Calculated properties

Compound & System & Theory & Remark & Ga-F distance of the newly formed bond in the product [angstrom] \\
\hline
GaN(0001) with Cl at three quarters of a monolayer relative to the top Ga layer & etch step *GaCl + HF(g) → *GaCl-F + H (on 1 N) (HF splitting its H-F bond), at a site where one Ga atom starts bonded to N at 1.94, N at 1.95, N at 1.97, Cl at 2.17 Å, 1.05 nm² cell & r²SCAN+rVV10 & the polar slab has an unscreened field & 1.75 \\